In3Al4Sb7 (space group R3m, No. 160) by HSE12s+SOC -> calculated lowest direct band-gap energy E_dir 0.985 eV
cubic perovskite CsMgCl3 (space group Pm-3m, No. 221) by PET-MAD-S 1.6 (machine-learned potential) -> v_L (polycrystal) 4.469 km s⁻¹, transverse sound velocity v_t of the polycrystalline aggregate 2.664 km s⁻¹, Θ_D (elastic) 296.1 K
HfAu2Al (space group P63/mmc, No. 194) by GGA-PBEsol -> calculated E_gap 0.0 eV
Ba2Ag3P (space group Pmm2, No. 25) by GGA-PBEsol -> bulk elastic modulus 48 GPa